Computed values

We ran r2SCAN on the (111) surface plane of HfGe2N4 [P4122, tetragonal] and found that its surface energy per unit area is 1.5 J/m2.
We ran r2SCAN on the (121) surface plane of SrGd2ThAs4 [P2/c, monoclinic] and found that its surface energy per unit area is 0.7 J/m2.
When the (11-21) surface plane of epsilon-titanium monoxide is calculated with PBEsol, the surface energy per unit area is 2.1 J/m2.
We ran PBEsol on the (11-24) surface plane of DyNbB4 [P6/mmm, hexagonal] and found that its surface energy per unit area is 2.9 J/m2.
When the (111) surface of Co3Ge3Si4 [Im-3m] (no spin) is calculated with r2SCAN, the surface energy per unit area is 1.2 J/m2.
When the (10-12) surface of BaAgP [P63/mmc] is calculated with r2SCAN+rVV10, the surface energy per unit area is 0.8 J/m2.
We ran r2SCAN on the (02-21) surface plane of Fe3CoSi4 [P31, trigonal] and found that its surface energy per unit area is 2.2 J/m2.
We ran r2SCAN+U on the (110) surface plane of Y4Cu2O7 [C2/m, monoclinic] and found that its surface energy per unit area is 0.7 J/m2.